First-principles data

1. reaction Ir(Me-amd)(CO)2* → Ir(CO)2* + Me-amd* on Ir(111) precovered with 23.0 B per nm², 1.61 nm² cell, Me-amd: N,N'-dimethylacetamidinate: RPBE//rev-vdW-DF2 (remark: the layer has a lower arrangement that the search missed; the barrier may be far too high, as the path may not begin at the reactant's lowest pose; the search may have missed a lower arrangement of the layer; DFT didn't follow the whole path; it binds differently on the clean surface) energy of the transition state less that on the clean surface, both relative to the gas 0.60 eV
2. reaction Rh(cod)(Cp)* → Rh(cyclo[CH2CH2CHCHCH2CHCHCH])(Cp)* + H* on Rh(111) precovered with 7.6 CO per nm², 1.57 nm² cell, cod: 1,5-cyclooctadiene: RPBE//rev-vdW-DF2 (remark: the barrier may be too high, as the path starts above the reactants' lowest state) energy of the transition state less that on the clean surface, both relative to the gas -0.27 eV
3. reaction Ru(C6H6)(chd)* + O* → Ru(cyclo[CH2CHCHCHCHCH])(C6H6)* + OH* on Ru(10-15) precovered with 5.9 O per nm², 1.69 nm² cell, chd: 1,3-cyclohexadiene: RPBE//rev-vdW-DF2 (remark: the barrier may be far too high, as the path may not begin at the reactant's lowest pose; the layer rearranges into a higher form than its reference, and a lower one may exist; the search may have missed a lower arrangement of the layer; the clean surface's cell may differ in width; it binds differently on the clean surface) energy of the transition state less that on the clean surface, both relative to the gas 2.11 eV
4. the reaction (CH3)3CNH2* → (CH3)3CNH* + H* on Mo(110) precovered with 2.3 acac per nm², 1.75 nm² cell, acac: acetylacetonate: RPBE//rev-vdW-DF2 (remark: the layer has a lower arrangement that the search missed; the barrier may be too high, as the path starts above the reactants' lowest state; the clean surface's cell may differ in width) energy of the transition state less that on the clean surface, both relative to the gas 1.54 eV
5. adsorbed SiH2Cl2 → adsorbed SiHCl2 + adsorbed H on Co/Si-terminated CoSi(100) bearing 3.2 Me-amd ligands per nm², 1.56 nm² cell, Me-amd: N,N'-dimethylacetamidinate: RPBE//rev-vdW-DF2 (remark: the layer has a lower arrangement that the search missed; only an estimate, as no saddle converged; it binds differently on the clean surface; the clean surface's cell may differ in width) energy of the transition state less that on the clean surface, both relative to the gas 1.78 eV